Simulation summary

Mo(In) in corundum-type In2O3 (R-3c) (on 1 of 12 sublattice sites) was studied in GGA-PBE, where its a equals 5.582 Å, its lattice parameter c equals 14.73 Å, its mean dopant–neighbour distance over the 6 closest atoms equals 2.102 Å and its volume change per atom equals -0.223 %.